Computed values

DFT (LDA) run on BiSbAs2SeTe5 [Cm] (remark: doubtful: it includes the strain energy of another functional's geometry) finished: energy of mixing from BiSb3SeTe5 and BiAs3SeTe5 in the Cm structure = 20.27 meV/atom